Calculated properties

According to PET-OMAD-S (machine-learned potential), orthorhombic Bi4S3Se3 (space group Pmc2_1) has a volume per atom of 26 Å3/atom.
At the SOGGA level, tetragonal Pt2CuAl (space group I4/mmm) shows a volume per atom of 13 Å3/atom.
At the r2SCAN level, cubic TiFeAl2 (space group F-43m) shows a volume per atom of 13 Å3/atom.
According to HSE06, rhombohedral CdHgZn3Te5 (space group R3m) has a volume per atom of 31 Å3/atom.
According to PET-OMAD-S (machine-learned potential), rhombohedral Ca4N2ClI (space group R-3m) has a volume per atom of 20 Å3/atom.
At the r²SCAN+SOC level, trigonal LaScPd2Ga2 (space group P-3m1) shows a volume per atom of 20 Å3/atom.
At the PBEsol level, LiSrZnF6 (space group P312) shows a volume per atom of 13 Å3/atom.
At the PBEsol level, orthorhombic VW5Mo6 (space group Immm) shows a volume per atom of 15 Å3/atom.
According to HSE06, cubic Sr6AlGaO2 (space group Fm-3m) has a volume per atom of 27 Å3/atom.
At the HSE06 level, Ba2HgO3 (space group C2/c) shows a volume per atom of 20 Å3/atom.
At the PBEsol level, tetragonal ScHfRuCo (space group P4mm) shows a volume per atom of 16 Å3/atom.
At the PBEsol level, orthorhombic Yb3Co (space group Pnma) shows a volume per atom of 24 Å3/atom.
At the vdW-DF-cx level, monoclinic CuCl4 (space group C2/m) (remark: doubtful) shows a volume per atom of 23 Å3/atom.
According to PET-OMat-S (machine-learned potential), Sc2Co3Ga (space group P63/mmc) has a volume per atom of 14 Å3/atom.
According to PET-OMat-S (machine-learned potential), hexagonal Y2Rh3Si (space group P6_3/mmc) has a volume per atom of 18 Å3/atom.
According to r2SCAN, monoclinic InGaP2 (space group Cm) has a volume per atom of 23 Å3/atom.